DFT results

Q: What does r²SCAN+D3(BJ) give for In2Br3I3 (space group P-6) (at 3 GPa)?
A: The computed smallest direct gap is 1.856 eV.

Task: estimate the GW (G0W0 from PBEsol) result for triclinic C₄H₉NO₂Se (space group P1̄, No. 2) (fixed C₄H₉NO₂S cell).
Answer: computed smallest direct gap 6.779 eV